Crystal	Space group	System	Method	Atomic volume [Å³/atom]
NaLiRaSnS₄	I4̄, tetragonal	-	r²SCAN	26.0
ordered Ga₀.₈Al₀.₂P	I4̄m2, tetragonal	at 3 GPa	GFN1-xTB (tight binding)	21.4